First-principles data

Compound	Space group	Method	Remark	Formation energy [eV atom⁻¹]
Hg4Zn3Se2Te5	R3m	HSE06	doubtful: it includes the strain energy of another functional's geometry	-0.42
Sc4As2PSe	P4/mmm	LDA	-	-1.60